First-principles data

When Zn_Pd in tetragonal NdPd2Si2 [No. 139] (under +1.6% of biaxial strain in the (001) plane, 25% Zn) is calculated with GGA-PBEsol, the density of states within about 0.4 eV of the Fermi energy is 1.474 states/eV per atom, the spin polarisation near the Fermi level is 70.57 %, the net spin magnetisation per cell is 6.704 Bohr magnetons and the maximum atom-resolved spin moment is 3.007 Bohr magnetons.

When V_Ti^0 in tetragonal HfTi2N3 [No. 139] (30-atom cell, from the pure elements) is calculated with SevenNet-l3i5 (machine-learned potential), the E_form is 2.78 eV.

We ran r²SCAN on V_As^0 in trigonal Al3PAsSb [No. 156] (24-atom cell) and found that its average outward breathing displacement of the defect's nearest neighbours is -0.149 Å and its max. displacement of host atoms is 0.345 Å.

When the (11-20) surface of ScZnInO4 [R3m] (5.2 Å film) is calculated with GGA-PBEsol, the CBM depth below vacuum is 3.65 eV.

When NaLi2N3C3O3 [Cm] is calculated with GGA-PBE, the static dielectric constant κ is 7.9.

We ran GGA-PBEsol on a (11-20) film of bismuth (Bi) (about 9 Å thick) and found that its E_vac − EF is 4.06 eV.

We ran GGA-PBEsol on As_P in tetragonal niobium phosphide (NbP) [No. 109] (1 in 18) and found that its length of lattice vector a is 3.326 Å, its c-axis length is 11.30 Å, its doped-site bond distance d_avg, averaged over the 6 nearest neighbours is 2.568 Å and its change in average atomic volume is 0.568 %.

When Cd_Al (next to 6 Al, 2 Ir and 6 Pt) in orthorhombic IrPt2NiAl4 [No. 25] (6.25% Cd) is calculated with GGA-PBEsol, the density of states within about 0.4 eV of the Fermi energy is 0.360 states/eV per atom.

We ran PBE+D3(BJ) on rhombohedral InAl4P5 [No. 160] (remark: doubtful: it includes the strain energy of another functional's geometry) and found that its ΔEf is -0.51 eV atom⁻¹.

When fluorite-type cobalt disilicide [No. 225] is calculated with WC, the density of states within about 0.2 eV of the Fermi energy is 0.330 states/eV per atom and the Fermi velocity averaged over the Fermi surface is 7.737 10⁵ m/s.

When a (0001)-oriented hexagonal ScHf3 surface [No. 194] (5.0 Å film) is calculated with PW91 (remark: doubtful: it includes the strain energy of another functional's geometry), the surface energy σ is 1.50 J/m2.

When a (11-20)-oriented wurtzite zinc telluride surface [No. 186] (4.2 Å film) is calculated with DFT-LDA, the CBM depth below vacuum is 3.12 eV. In experiments on ZnTe (F-43m), the electron affinity is 3.5 eV (approximate value).

We ran GGA-PBE on N_O in titanium dioxide (anatase) (under +2.4% of biaxial strain in the (001) plane, 5% N) and found that its length of lattice vector a is 3.894 Å, its c-axis length is 9.414 Å, its doped-site bond distance d_avg, averaged over the 3 nearest neighbours is 2.017 Å and its change in average atomic volume is 0.252 %.

We ran PBE+D3(BJ) on rhombohedral In2SeS [No. 160] and found that its volume per atom is 27.5 Å3/atom.

We ran revPBE on a (11-20)-oriented rhombohedral Sn2SeTe surface [No. 166] (6.5 Å film) (remark: doubtful: it includes the strain energy of another functional's geometry) and found that its surface energy σ is 0.34 J/m2.

We ran GGA-PBE on a (001)-oriented monoclinic Ni3Ga4 surface [No. 12] (4.6 Å film) (remark: doubtful: it includes the strain energy of another functional's geometry) and found that its surface energy σ is 1.08 J/m2.